DFT results

1. tetragonal CsCoFeO4 in I-4: r2SCAN meta-GGA average volume per atom 20.2 Å^3/atom
2. B2 TiOs in Pm-3m: DFT (PBE) net magnetization 0.00 Bohr magnetons per atom